First-principles data

[r2SCAN on HSE06 geometries] GaAs (gallium(III) arsenide), complex formed by an O-on-As substitution and a S-on-As substitution, charge +1, spin 1/2, about Cs symmetry, nucleus: As with 4 Ga at 2.44 to 2.48 Å, 2.48 Å from the atom with the most spin, mean of 2 alike (remark: this charge is never the stable one): CQ(⁷⁵As) = 28.7 MHz, ∫(ρ↑ − ρ↓) dV over the atom's Voronoi cell = 0.086 electrons